Calculated properties

compound; symmetry; case; functional; remark; result
amorphous InGaZnO4 with a surface OH density of 6.9 nm⁻²; -; "N atom (in C12H33N4Zr; bonded to 2 C and Zr, and to Ga of the surface) of reacted Zr(NEtMe)4 (turned into C12H33N4Zr (with H from the slab, on Ga and O)), coverage 0.43 per nm²"; r2SCAN on r2SCAN+rVV10 geometries; "one small patch, and a learned potential made the glass; the surface is metastable, as it has a lower form; other products may be lower"; "Bader charge of N (ground state) -1.26 e; Bader charge of N (with the core hole, counting its charge) -1.19 e; adsorbate's gain of Bader electrons with the core hole (which overstates the charge transfer) 0.26"
otherwise clean GaAs(110); -; reaction H* + H* → H2(g) (recombinative desorption) at two bonded surface atoms (Ga-H and P-H), 1.35 nm² cell; HSE06-D3(BJ)//r2SCAN+rVV10; not checked against measurements; "reaction energy (to the separated products) 0.55 eV; reaction energy (to the adsorbed products, before desorption) 0.44 eV; desorption energy of the gaseous product 0.11 eV"
gaseous Nb(tBu)Cl4; -; name: (tert-butyl)tetrachloroniobium; ωB97M-V without VV10//ωB97X-D3(BJ); -; dipole moment 3.31 D
amorphous SiO2 surface with 4.1 OH groups per square nanometer; -; "reaction O-H* + O-Ge(OH)3* → (O)2Ge(OH)2* + H2O (condensation; following O-H* + GeCl4 → O-GeCl3* + HCl and then O-GeCl3* + H2O → O-GeCl2(OH)* + HCl and then O-GeCl2(OH)* + H2O → O-GeCl(OH)2* + HCl and then O-GeCl(OH)2* + H2O → O-Ge(OH)3* + HCl; the grafted Ge is bonded to one O of the surface), 1.45 nm² cell"; HSE06-D3(BJ)//r2SCAN+rVV10 with a CCSD(T) cluster correction; "not checked against measurements; one patch of a glass that a learned potential made"; activation barrier 0.75 eV
Mo3Si; Pm-3n; gallium impurity atoms dissolved, rich limits set by the pure elements or spontaneous vacancies, ignoring other compounds; optB86b-vdW on r2SCAN geometries; not checked against measurements; "equilibrium activation energy of diffusion as an interstitial, from its most stable site (Mo-rich) 7.81 eV; equilibrium activation energy of diffusion as an interstitial, from its most stable site (Si-rich) 6.59 eV"
the reaction H2* → 2 H* on Al/Sc-terminated Al3Sc(111) precovered with 6.0 I per nm²; -; 1.16 nm² cell; RPBE//rev-vdW-DF2; it binds differently on the clean surface; energy of the transition state less that on the clean surface, both relative to the gas 0.27 eV
BaF2; Fm-3m; fluorite-type structure, in tension along [110], other stresses relaxed; HSE06 on r2SCAN geometries; "the same calculation in r2SCAN missed its lab check; in r2SCAN an instability sets in before the peak"; ideal tensile strength (estimated at r2SCAN's peak strain) 8.19 GPa
amorphous indium gallium oxide with an atomic In:Ga ratio of 1:1; -; "O atom (bonded to 1 In and 2 Ga; 3.42 Å from the defect) at interstitial H (charge +1; as a hydroxyl; nearest metals Ga at 2.3 Å, Ga at 2.4 Å, Ga at 2.7 Å, Ga at 2.8 Å and In at 2.9 Å)"; LAK on r2SCAN geometries; "such values missed their lab check; a learned potential made the glass"; quadrupole coupling C_Q of ¹⁷O 4.32 MHz
cubic Y2O3; Ia-3; Ge on Y's site next to interstitial O, charge +2, C1 symmetry; r2SCAN; -; "bond length O-O (at the defect) 1.434 Å; net spin moment 1 μB"
corundum (Al2O3); -; Co atom occupying an Al lattice site, charge -2, spin 1, about C3 symmetry, nucleus: O with 4 Al at 1.81 to 2.08 Å, 4.23 Å from the atom with the most spin, mean of 3 alike; r2SCAN on HSE06 geometries; in a test radical the isotropic part was over 25% off the all-electron value; "isotropic ¹⁷O hyperfine coupling a -1.11 MHz; axial ¹⁷O hyperfine coupling b (A∥ = a + 2b) -0.19 MHz"
ferroelectric orthorhombic HfO2; -; Si atom occupying a Hf lattice site, net spin 0 μB at charge 0 and 1 μB at charge -1, in a metastable form at charge 0; DD-r2SCAN; "other motions may carry the capture; the carrier changes its orbital on the way; from an extrapolated curve; such barriers missed their lab check, and real ones can be far lower"; Marcus capture barrier (hole capture at charge -1) 1.15 eV
lone tantalum adatom on monolayer WSe2; -; -; r2SCAN+rVV10; "this method missed its lab check on metal adatoms; the adatom is metastable, as it's lower once it enters or rearranges the surface"; adsorption energy from the free atom (negative if bound) -1.984 eV